Within r2SCAN meta-GGA, Lu2O3 [R-3c] is found to have a m_h* (ab plane) of 4.0 m_0 and a hole effective mass along [001] of 3.9 m_0.